HSE06 predicts that CdNpF6 (R-3, no. 148) has a calculated least direct gap of 4.25 eV. HSE06 gives PdRuF6 (P-31c, no. 163) a calculated least direct gap of 2.34 eV. r²SCAN predicts that K2Cu3Zn(PO4)3F (P21/m, no. 11) has a calculated least direct gap of 1.73 eV. HSE06 predicts that Sr2SnS4 (Cmmm) has a calculated least direct gap of 1.84 eV, a calculated band gap with spin-orbit coupling of 1.83 eV and a calculated least direct gap with spin-orbit coupling of 1.83 eV. HSE06 gives Li2CrTc3O8 (R3m, no. 160) a calculated least direct gap of 0.95 eV. HSE06 predicts that PbNiIn2O6 (R3, no. 146) has a calculated least direct gap of 1.67 eV and a calculated band gap with spin-orbit coupling of 1.68 eV. HSE06 gives Cs2PaIBr5 (I4mm) a calculated least direct gap of 3.34 eV. HSE06 gives Tl3Co(NO2)6 (Fm-3, no. 202) a calculated least direct gap of 3.08 eV, a calculated band gap with spin-orbit coupling of 2.64 eV and a calculated least direct gap with spin-orbit coupling of 2.94 eV.